First-principles data

reaction Si2H6* → 2 SiH3* on Si-terminated tetragonal WSi2(112) precovered with 14.5 Si per nm², 1.24 nm² of surface per periodic cell by harmonic transition-state theory on RPBE//rev-vdW-DF2 (remark: the surface itself rearranges; the layer rearranges into a lower form than its reference; an adsorbed state may be short-lived; the search may have missed a lower arrangement of the layer) → log10 of the forward rate constant in s⁻¹ (200 °C) -2.5, log10 of the forward rate constant in s⁻¹ (300 °C) -0.1, log10 of the forward rate constant in s⁻¹ (400 °C) 1.6